Calculated properties

fluorinated monoclinic HfO2(-111), with 18.3 F per nm², surface Hf atom (bonded to 3 O and 4 F, and to N of the adsorbate; 2.2 Å below the adsorbate-free surface's top heavy atom) beside intact adsorbed N2H4, coverage 0.76 per nm²
functional: r2SCAN on r2SCAN+rVV10 geometries
remark: the surface is metastable, as it has a lower form; a bond of the surface opens
ground-state Bader charge of Hf: 2.70 e
atoms-in-molecules (AIM) charge on Hf with the core vacancy present and its charge counted: 2.86 e